Formula, Symmetry, Theory, E_f [eV per atom], experimental value
BaGeTeO6, P-6c2, DFT (r2SCAN), -1.98, -
orthorhombic SrNi2P2, -, DFT (r2SCAN), -0.86, -
Na2BaGeO4, I-42m, hybrid DFT (HSE06), -2.08, -
Sc2CuSi3, Fmmm, DFT (r2SCAN), -0.64, -
15R-zinc monosulfide, -, DFT (r2SCAN), -0.98, "ZnS (sphalerite, F-43m): formation enthalpy -205.98 kJ/mol (298.15 K)"
PdAu2Ga3, Pmc2_1, DFT (r2SCAN), -0.34, -
YAuIn2, I4/mmm, DFT (r2SCAN), -0.65, -
Ag2CrO2, P-3m1, r2SCAN+U, -1.30, -
HfSe3 (hafnium triselenide), P2_1/m, HSE06+D3, -1.21, -
NaMn2Ge2, I4/mmm, DFT (r2SCAN), -0.17, -
Ba3NbAs3O, Pnma, DFT (r2SCAN), -1.70, -
ZnSeO3·H2O, P2_1/c, DFT (r2SCAN), -1.14, "formation enthalpy -931.01 kJ/mol for ZnSeO3(H2O) (single crystal, 298 K, solution calorimetry)"
NaAuF4 (sodium tetrafluoroaurate(III)), I4/mcm, PBE0, -1.79, -
La6ZnSi2, P-62m, DFT (r2SCAN), -0.46, -
Na5VO5, Pbcm, DFT (r2SCAN), -2.08, -
Li3Pd4Sb, I4/mmm, r2SCAN+rVV10, -0.52, -